DFT results

Be12W [I4/mmm], neutral Be vacancy (12-fold site), 52-atom cell, W-rich
functional: MACE-MPA-0 (machine-learned potential)
E_form: 1.4 eV

YNiZn11 [P-1, No. 2], neutral V_Zn (next to 10 Zn), pure-element reservoirs, 26-atom supercell
functional: SevenNet-l3i5 (machine-learned potential)
E_form: 0.4 eV